formula & symmetry & functional & result \\
\hline
Cs$_{5}$GdTe$_{4}$ & I$\bar{4}$, No. 82 & PBE & largest atomic moment 6.96 μB; magnetisation 0.13 T; lead of parallel spins over the best other order 0.0 meV per magnetic atom \\
Rb$_{2}$LiVS$_{4}$ & Fddd, No. 70 & derived from G0W0 from HSE06 & widening of HSE06's gap by G0W0 0.88 eV \\
SrCd$_{2}$TeO$_{6}$ & Pc, No. 7 & r²SCAN+rVV10 & volume 13 Å³/atom \\
DyCu2Si2 & I4/mmm & r2SCAN & density 7.42 g/cm³; energy above competing phases -121 meV/atom; states at Fermi level 0.22 per eV per atom \\